1. (101)-oriented α-cristobalite SiO2 with 4.9 single surface silanol groups per square nanometer, etch step (*O)3SiBr + HF(g) → (*O)3SiF + HBr(g) (HF replacing Br), 1.63 nm² cell: transition-state theory on HSE06-D3(BJ)//r2SCAN+rVV10 (remark: r2SCAN+rVV10 missed its lab check on barriers) decadic logarithm of the barrier-crossing rate constant in s⁻¹ from the adsorbed state at 25 °C -15.9, decadic logarithm of the barrier-crossing rate constant in s⁻¹ from the adsorbed state at 250 °C -3.8, decadic logarithm of the barrier-crossing rate constant in s⁻¹ from the adsorbed state at 600 °C 2.7
2. bare rutile TiO2(110), reaction ZnEt2 → ZnEt* + Et* (dissociative adsorption), 1.15 nm² cell: transition-state theory on rev-vdW-DF2//r2SCAN+rVV10 (remark: r2SCAN+rVV10 missed its lab check on barriers; sensitive to the slab's thickness) log k (base 10, s⁻¹) referenced to the adsorbed state, T = 100 °C 8.8, log k (base 10, s⁻¹) referenced to the adsorbed state, T = 200 °C 9.6, log k (base 10, s⁻¹) referenced to the adsorbed state, T = 300 °C 10.1, log k (base 10, s⁻¹) referenced to the adsorbed state, T = 400 °C 10.5